First-principles data

## cadmium indate (I41/amd, no. 141), Nb atom occupying a Cd lattice site (NbCd), on 1 of 4 sublattice sites
DFT-HSE06 results
remark: doubtful: it includes the strain energy of another functional's geometry
substitution energy E_sub: 0.3 eV

## plutonium monoantimonide(001) (Fm-3m, no. 225), film thickness 9.2 Å
WC results
calculated VBM–CBM gap: 0.0 eV

## MgLaPd2 (R-3m), neutral Pd vacancy, 64-atom cell
DFT-r2SCAN results
average DOS within approximately ±0.4 eV of the Fermi level: 0.445 states/eV per atom

## wurtzite AlN (P63mc)
DFT (LDA) results
electron effective mass m*: 0.31 mₑ

## potassium hexafluorouranate(IV) (P-62m, no. 189), (10-10) slab, film thickness 11.3 Å
HISS results
largest on-site spin moment: 1.692 Bohr magnetons

## Sc2AsTe (P63/mmc), (11-20) surface, 5.9 Å film
DFT-HSE06 results
work function φ: 3.7 eV

## β-hafnium molybdate (C2/c, no. 15), Bi atom occupying a Hf lattice site (BiHf), on 1 of 4 sublattice sites
r²SCAN+rVV10 results
remark: doubtful: it includes the strain energy of another functional's geometry
substitution energy E_sub: 8.9 eV

## Nb8BC3 (C2/m, no. 12)
MACE-MPA-0 (machine-learned potential) results
vt (polycrystal): 3.166 km/s
Debye temperature from elastic wave velocities: 438.1 K

## In6TeS3Se2 (Cm), sheet, 1 layer
rev-vdW-DF2 results
hole eff. mass (directional harmonic avg.): 0.277 mₑ

## Zr2TiAu (P4/mmm)
DFT (LDA) results
average DOS within approximately ±0.2 eV of the Fermi level: 0.917 states/eV per atom
Fermi velocity averaged over the Fermi surface: 2.571 10⁵ m/s

## Zr5Sn3C (P63/mcm, no. 193), neutral Zr vacancy defect (VZr) (17-fold site), supercell size: 36 atoms, reference: pure elements
DFT-PBEsol results
defect formation energy: 4.4 eV

## Ti4MoC4(100) (I4/m, no. 87), film thickness 6.8 Å
DFT-HSE06 results
remark: doubtful: it includes the strain energy of another functional's geometry
surface formation energy: 2.7 J/m^2

## Ru3Ag2Cu2 (P-1, no. 2)
optB88-vdW results
calculated VBM–CBM gap: 0.0 eV

## trititanium aluminide (P63/mmc, no. 194), Rh atom occupying a Ti lattice site (RhTi), on 1 of 18 sublattice sites
DFT-HSE06 results
calculated occupied-unoccupied gap: 0.000 eV

## Zn4SnGeSi2As8 (P1, no. 1)
DFT-HSE06 results
remark: doubtful: it includes the strain energy of another functional's geometry
E_mix (ref. Zn2GeSiAs4 and Zn2SnSiAs4, both P1): 12.03 meV/atom

## Ag8SbP2 (C2/m, no. 12)
r²SCAN+SOC results
remark: doubtful: it includes the strain energy of another functional's geometry
ΔEf: 0.1 eV atom⁻¹

## Sc5Ru (P-1)
HISS results
mean atomic volume: 22 Å³ per atom

## CrTi2Te4, (110) film, about 7 Å thick (on the ordered crystal's own axes), with S for the outermost Te
PBEsol+DMFT results
largest long-lived d-shell local moment in the paramagnetic state: 4.108 Bohr magnetons
max. d-shell μ_inst: 4.223 Bohr magnetons

## V5Se4 (I4/m), (101) surface, 9.2 Å film
DFT-r2SCAN results
remark: doubtful: the cells may differ in a second way, such as a distortion that only some of them made, so their differences needn't come from the stated change
average DOS within approximately ±0.2 eV of the Fermi level: 0.675 states/eV per atom

## YAu2Al4Si (P4/nmm), neutral Au-on-Si antisite, 32-atom cell
DFT-HSE06 results
average DOS within approximately ±0.4 eV of the Fermi level: 0.216 states/eV per atom

## calcium metavanadate(001) (C2/c, no. 15), film thickness 8.3 Å
DFT-HSE06 results
average distance from each atom to its closest neighbor: 1.742 Å
z_max − z_min of the slab's atomic positions: 7.855 Å
shortest interatomic contact: 1.622 Å

## Zn8SSe7 (P3m1, no. 156), neutral Zn vacancy defect (VZn) (site 8 of 8), supercell size: 48 atoms, reference: pure elements
DFT-PBEsol results
defect formation energy: 3.6 eV

## Mg2NiAg(110) (Fm-3m, no. 225), film thickness 6.7 Å
DFT-r2SCAN results
surface formation energy: 1.1 J/m^2

## CaYCu2Ge2 (P-3m1, no. 164), neutral Y-on-Cu antisite (YCu), supercell size: 24 atoms, reference: pure elements
vdW-DF-C09 results
remark: doubtful: it includes the strain energy of another functional's geometry
defect formation energy: 0.6 eV